DFT results

Task: estimate the GW (G0W0@r2SCAN) result for Pd3P2S8 (space group P-3m1) (start: r²SCAN).
Answer: calculated band gap 2.63 eV
Experiment gives it an optical gap of 2.2 eV (approximate value).